Simulation summary

Compound  Space group  Functional  Result
Fe$_{3}$Al$_{2}$B$_{2}$  P2/m  r2SCAN  3d-projected local density of states at the Fermi level per eV per iron atom 0.62; 3p-projected local density of states at the Fermi level per eV per aluminum atom 0.13; 2p-projected local density of states at the Fermi level per eV per boron atom 0.10
CrNi$_{12}$Ga$_{3}$  P4/mmm  r2SCAN  3d-projected local density of states at the Fermi level per eV per chromium atom 0.83; 3d-projected local density of states at the Fermi level per eV per nickel atom 0.75; 4s-projected local density of states at the Fermi level per eV per gallium atom 0.041; 4p-projected local density of states at the Fermi level per eV per gallium atom 0.10
Nb$_{4}$Ir$_{5}$Zn  P4/mmm  r2SCAN  4d-projected local density of states at the Fermi level per eV per niobium atom 0.97; 5d-projected local density of states at the Fermi level per eV per iridium atom 0.43; 3d-projected local density of states at the Fermi level per eV per zinc atom 0.018
CuGeTe$_{4}$  C2/m  r2SCAN+rVV10  3d-projected local density of states at the Fermi level per eV per copper atom 0.21; 4s-projected local density of states at the Fermi level per eV per germanium atom 0.12; 4p-projected local density of states at the Fermi level per eV per germanium atom 0.17; 5s-projected local density of states at the Fermi level per eV per tellurium atom 0.022; 5p-projected local density of states at the Fermi level per eV per tellurium atom 0.63
YCuZn$_{11}$  C2/m  r2SCAN  4d-projected local density of states at the Fermi level per eV per yttrium atom 0.76; 3d-projected local density of states at the Fermi level per eV per copper atom 0.069; 3d-projected local density of states at the Fermi level per eV per zinc atom 0.007
Ca$_{2}$Ag$_{9}$In  R$\bar{3}$m  r2SCAN  3d-projected local density of states at the Fermi level per eV per calcium atom 0.33; 4d-projected local density of states at the Fermi level per eV per silver atom 0.037; 5s-projected local density of states at the Fermi level per eV per indium atom 0.099; 5p-projected local density of states at the Fermi level per eV per indium atom 0.73
BaPtZn$_{2}$  R$\bar{3}$m  r2SCAN  5d-projected local density of states at the Fermi level per eV per barium atom 0.84; 5d-projected local density of states at the Fermi level per eV per platinum atom 0.14; 3d-projected local density of states at the Fermi level per eV per zinc atom 0.010
Pd$_{7}$SnSb$_{2}$As$_{2}$  I4/mmm  r2SCAN  4d-projected local density of states at the Fermi level per eV per palladium atom 0.17; 5s-projected local density of states at the Fermi level per eV per tin atom 0.046; 5p-projected local density of states at the Fermi level per eV per tin atom 0.24; 5s-projected local density of states at the Fermi level per eV per antimony atom 0.059; 5p-projected local density of states at the Fermi level per eV per antimony atom 0.46; 4s-projected local density of states at the Fermi level per eV per arsenic atom 0.016
Pr$_{9}$Sb$_{5}$O$_{5}$  P4/n  r2SCAN+rVV10  5d-projected local density of states at the Fermi level per eV per praseodymium atom 0.45; 5s-projected local density of states at the Fermi level per eV per antimony atom 0.003; 5p-projected local density of states at the Fermi level per eV per antimony atom 0.075; 2p-projected local density of states at the Fermi level per eV per oxygen atom 0.030
HfZrCoSi$_{2}$  C2/m  r2SCAN  5d-projected local density of states at the Fermi level per eV per hafnium atom 0.49; 4d-projected local density of states at the Fermi level per eV per zirconium atom 0.48; 3d-projected local density of states at the Fermi level per eV per cobalt atom 0.51; 3p-projected local density of states at the Fermi level per eV per silicon atom 0.10
HfRhAl  P$\bar{6}$2m  r2SCAN  5d-projected local density of states at the Fermi level per eV per hafnium atom 0.54; 4d-projected local density of states at the Fermi level per eV per rhodium atom 0.40; 3p-projected local density of states at the Fermi level per eV per aluminum atom 0.47
Co$_{2}$Pt  C2/m  r2SCAN  3d-projected local density of states at the Fermi level per eV per cobalt atom 0.84; 5d-projected local density of states at the Fermi level per eV per platinum atom 0.34
V$_{4}$P$_{3}$  Cmcm  r2SCAN  3d-projected local density of states at the Fermi level per eV per vanadium atom 0.89; 3p-projected local density of states at the Fermi level per eV per phosphorus atom 0.074
Zr$_{2}$MoB$_{2}$  P4/mbm  r2SCAN  4d-projected local density of states at the Fermi level per eV per zirconium atom 0.43; 4d-projected local density of states at the Fermi level per eV per molybdenum atom 1.11; 2p-projected local density of states at the Fermi level per eV per boron atom 0.23
Fe$_{2}$PS$_{3}$  Pm  r2SCAN  3d-projected local density of states at the Fermi level per eV per iron atom 0.15; 3p-projected local density of states at the Fermi level per eV per phosphorus atom 0.061; 3p-projected local density of states at the Fermi level per eV per sulfur atom 0.063
FeNiRh$_{2}$  I$\bar{4}$m2  r2SCAN  3d-projected local density of states at the Fermi level per eV per iron atom 0.55; 3d-projected local density of states at the Fermi level per eV per nickel atom 0.75; 4d-projected local density of states at the Fermi level per eV per rhodium atom 1.34